Computed values

formula & symmetry & case & theory & computed band gap [eV] \\
\hline
CsRbCd$_2$P$_2$ & P4mm & -0.8% (001) biaxial strain & hybrid DFT (HSE06) & 1.1 \\